Computed values

Q: What does DFT-PBEsol give for LiRh (P-6m2) (remark: doubtful)?
A: The average vF is 3.476 10⁵ m/s, the Drude plasma energy ħω_p along the c axis is 0.604 eV and the ρλ along the c-axis is 798.8 10⁻¹⁶ Ω m².